## Au2PRbSe4(010) surface in No. 23, film thickness 16.0 Å
r²SCAN results
ionisation energy: 5.31 eV

## Al2Hf6Ru in No. 189, neutral ruthenium-on-aluminum antisite defect, 27-atom supercell, elemental reference states
HSE06 results
remark: doubtful: it includes the strain energy of another functional's geometry
defect formation enthalpy ΔHf: 0.65 eV